DFT results

At the DFT (r2SCAN) level, Ru-for-Ti substitution at the (011) twin boundary of C54-TiSi₂ (areal solute density 3.53 atoms/nm², lattice parameters ordered a < b < c) (remark: the solute's site lies off the boundary plane) shows a shortest Ru-Si distance of 2.47 Å, a Bader charge of the Ru solute of -0.71 e and an expansion normal to the boundary, relative to the clean one of -0.05 Å.
According to r2SCAN+rVV10, Mo(C6H6)2 adsorbed on a full inhibitor layer of acetic acid (bound by AcOH → C2H3O* + O* + ½ H2; 3.9 per nm²) on clean (110) surface of molybdenum (simulation cell cross-section 1.54 nm²) (remark: not checked against measurements; a structure isn't fully relaxed) has a molecular adsorption energy (negative if bound) of -1.20 eV.
At the HSE06 on r2SCAN geometries level, an In atom (bonded to 5 O; to 6 O without the defect; 3.66 Å from the defect) at interstitial H (charge -1; as H on metal; nearest metals In at 1.8 Å, Ga at 2.0 Å, Ga at 2.6 Å, Zn at 2.8 Å and In at 3.4 Å) in amorphous 5:1:3 indium-gallium-zinc oxide (remark: such values missed their lab check, which had only other elements; a learned potential made the glass; usually not the lowest form at this charge; the sign means little, as η is near 1) shows a quadrupole coupling C_Q of ¹¹⁵In of -176 MHz.
According to LAK on r2SCAN geometries, heavily iodine-doped β-Ga₂O₃ (C2/m) with dopants occupying 2.78% of the oxygen sites (1.6×10²¹ atoms/cm³) (periodic array of neutral dopants, site beside 3 Ga (1 of them tetrahedral), at the undoped r2SCAN lattice, no spin-orbit coupling) (remark: not checked against measurements; forms that distort the whole host were lower) has a Fermi level above the conduction band edge (undoped host with as many electrons in rigid bands) of 1.339 eV and a density of states at the Fermi level (undoped host with as many electrons in rigid bands) of 2.3e+21 per eV per cm³.
According to r2SCAN+rVV10, the reaction O-H* + SiMe2(NMe2)2 → O-SiMe2(NMe2)* + HNMe2 (first ligand exchange) on α-cristobalite SiO₂(101) with single silanols (one OH per surface Si) at 4.9 per nm² (periodic surface cell, 1.63 nm²) has a zero-point correction to the activation barrier (from the adsorbed state) of 0.04 eV, a zero-point correction to the transition-state energy (relative to the separated reactants) of 0.04 eV, a zero-point correction to the adsorption energy before reaction of 0.00 eV and a zero-point correction to the reaction energy (from the separated reactants to the separated products) of 0.05 eV.
At the PBE0-D3(BJ)/SMD//B3LYP-D4 level, OH⁻-mediated Si–N bond scission in the SiCN model cluster Si(OH)₃-NHCH₃ in water (3 additional explicit water molecules, 1 M etchant, associative mechanism) (remark: this method missed its lab check) shows a Gibbs energy of the fourth transition state relative to the separated reactants (Si-N breaks, 25 °C) of -4.9 kJ/mol and a Gibbs energy of the product complex relative to the separated reactants (25 °C) of -58.3 kJ/mol.
At the r2SCAN on HSE06 geometries level, an In vacancy in bixbyite indium oxide (charge +2, spin 3/2, on the In site with 6 O at a mean 2.19 Å, about C2 symmetry, nucleus: O with 3 In at 2.17 to 2.27 Å, with the most spin, mean of 2 alike) (remark: a lower, rearranged state exists; the state is in doubt; the ground state is unsure) shows a quadrupole coupling eQVzz/h of ¹⁷O of -12.3 MHz and a net spin on the atom (in its Voronoi cell) of 0.796 electrons.
According to harmonic transition-state theory on RPBE//rev-vdW-DF2, the reaction O2* → 2 O* on Sc/Si-terminated ScSi(010) (axes c < a < b) (remark: the program warned about an electronic state; it probably has a faster way to split) has a log10 of the forward rate constant in s⁻¹ (200 °C) of 9.3, a log10 of the forward rate constant in s⁻¹ (300 °C) of 10.0, a log10 of the forward rate constant in s⁻¹ (400 °C) of 10.4, a log10 of the backward rate constant in s⁻¹ (300 °C, per site at unit coverages) of -24.0 and a log10 of the reaction probability per collision from the gas (300 °C) of 0.0.
According to r2SCAN+rVV10, the reaction O-H* + AlMe2Cl → O-AlMeCl* + CH4 (first ligand exchange) on monoclinic ZrO₂(001) with a bridging hydroxyl coverage of 7.5 OH/nm² (periodic surface cell, 1.07 nm²) (remark: this method missed its lab check on barriers) has an activation barrier (from the adsorbed state) of 0.70 eV, a transition-state energy (relative to the separated reactants) of -1.52 eV and a reverse barrier (from the adsorbed products) of 0.97 eV.
At the harmonic transition-state theory on RPBE//rev-vdW-DF2 level, AlFI₂* ⟶ AlI₂* + F* at the Al-terminated (110) facet of γ-phase TiAl shows a log10 of the forward rate constant in s⁻¹ (200 °C) of 8.1, a log10 of the forward rate constant in s⁻¹ (300 °C) of 9.0, a log10 of the forward rate constant in s⁻¹ (400 °C) of 9.6, a log10 of the backward rate constant in s⁻¹ (300 °C, per site at unit coverages) of 11.4 and a log10 of the reaction probability per collision from the gas (300 °C) of 0.0.
At the DD-r2SCAN level, O in an interstitial position complexed with a substitutional N impurity in Ge (germanium) (lowest-energy configuration for each charge state) shows a transition level above valence band (+1/0) of 0.07 eV, a pressure coefficient of the transition level's height above the valence band (+1/0) of 40 meV/GPa and a pressure coefficient of the transition level's depth below the conduction band (+1/0) of 9 meV/GPa.
According to RPBE-D3//r2SCAN+rVV10, SiH4 adsorbed on hydroxylated monoclinic HfO2(-111), with 2.3 terminal OH and 2.3 bridging OH per nm² (coverage 0.76 per nm², intact) (remark: not checked against measurements) has an adsorption energy (negative if bound) of -0.11 eV.